Calculated properties

formula; case; theory; remark; result
Sb_Se in free-standing monolayer 2H-MoSe2; -; r²SCAN+rVV10; not checked against measurements; neutral-defect formation energy with μ_Sb and μ_Se from solid Sb and solid Se 2.17 eV
oxygen interstitial defect in amorphous In-Ga-Zn oxide of metal composition In:Ga:Zn = 5:1:3; charge state -1, bonded neighbors of O: In (2.18 Å), In (2.19 Å), Zn (2.20 Å); r²SCAN; a learned potential made the glass; AIM charge q(O) of that atom -0.84 e
decomposition of surface-bound AlH2F to surface-bound AlHF and hydrogen adatom on Mo(110); -; RPBE//rev-vdW-DF2; this method puts whole depositions too far uphill; ΔE of reaction with adsorbates at infinite separation -0.11 eV
paired Sc_Al substituents at the 180° DW on (10-10) in wz-AlN; zigzag IDB*, defect charge 0 e, positions (0.333, 0.667, 0) and (0.333, -0.333, 0) in fractions of the non-polar parent unit cell, 1 defect/93 Å² of domain wall, wall constrained to stay flat while moving; PBEsol on r²SCAN+rVV10 geometries; not checked against measurements; "energy barrier for the domain wall to step through the defect in the easier direction 2.708 eV; activation energy for the domain wall to step through the defect (harder direction) 2.898 eV; highest overall energy barrier for domain-wall motion past the defect in the easier direction 2.994 eV; overall activation energy for the domain wall to cross the defect, harder direction 3.025 eV; energy barrier for moving the defect-free domain wall over the same wall area 2.868 eV"
acid hydrolysis of the Si–O bond in the SiO2 cluster model Si(OH)3-OSi(OH)3 by aqueous H3O⁺; 1 further explicit water, etchant at 1 mol/L, associative path; DLPNO-CCSD(T)/CBS//B3LYP-D4 plus ωB97M-V/SMD solvation; "this method missed its lab check; with so few waters the separated reactants lie too high, so the etchant seems too reactive"; "reactant-complex free energy at 25 °C, referenced to the free reactants 21.9 kJ mol⁻¹; relative Gibbs energy of the intermediate adduct (25 °C, separated reactants taken as zero) 77.6 kJ mol⁻¹; ΔG‡ of the second TS (Si–O scission with H transfer, 25 °C) measured from the separated reactants 87.4 kJ mol⁻¹; G(product complex) − G(separated reactants) at 25 °C 44.8 kJ mol⁻¹"
O at the Ir/β-Si3N4 coincidence phase boundary, (111) plane of Ir against (0001) plane of β-Si3N4; substituting for Ir on the interface plane, one solute atom per 1.60 nm², matched at 25:3 surface cells, rotated by 30°, Si3N4 strained by 3.2% and 3.2%; r²SCAN; "not checked against measurements; an idealized interface, with no sites tried inside the Si3N4; the solute relaxes over 1 Å off that site"; energy change on moving the solute from a substitutional site in bulk Ir to the segregation site -3.21 eV
CsCl-type ScCu; -; RPBE + Boltzmann transport with electron-phonon scattering; the same calculation in r2SCAN missed its lab check; "phonon-limited electrical resistivity at 295 K 19.2 μΩ·cm; phonon-limited electron mean free path at 295 K, calculated as ρλ divided by the phonon-limited resistivity 5.19 nm"
gaseous Bi(OMe)2; name: dimethoxobismuth; binary-encounter-Bethe (BEB) theory on Hartree-Fock orbitals with an ωB97M-V threshold; not checked against measurements; "total cross section for ionization by electron impact at 8 eV 0.0604 Å²; total cross section for ionization by electron impact at 10 eV 0.427 Å²; total cross section for ionization by electron impact at 12 eV 0.867 Å²; total cross section for ionization by electron impact at 15 eV 2.13 Å²; total cross section for ionization by electron impact at 20 eV 4.68 Å²; total cross section for ionization by electron impact at 30 eV 8.66 Å²"